Calculated properties

An O atom (bonded to 2 In and 1 Zn at 1.92 to 2.18 Å) in low-density amorphous InGaZnO₄ (4.75 g/cm³) (melt-quench model no. 6, without defects) was studied in LAK on r²SCAN geometries (remark: such values missed their lab check; a learned potential made the glass), where its NQCC C_Q for ¹⁷O equals 3.64 MHz.
AlMe3 adsorbed on α-quartz SiO2(0001) with 9.7 F per nm² (coverage 0.70 per nm², intact) was studied in r²SCAN+rVV10 (remark: at best metastable, as a reacted form is lower in r2SCAN+rVV10), where its surface deformation energy equals 0.05 eV, its adsorbate deformation energy equals 0.03 eV, its interaction energy of the deformed adsorbate and surface equals -0.54 eV and its nonlocal vdW term of the adsorption energy equals -0.24 eV.